First-principles data

## ordered Hf0.25Zr0.5Ti0.25O2 in #6, at 1.5 GPa
PBEsol results
volume: 19.5 Å³/atom

## Pd2CuSn in #123
HISS+SOC results
volume: 15.3 Å³/atom

## Bi2InTe2Se2Cl in #8
MS-PBEl results
mean electron mass: 0.21 m_e

## Cs2KInBr4 in #10
r²SCAN results
mean electronic relative permittivity: 2.956
long-wavelength refractive index (mean over directions): 1.719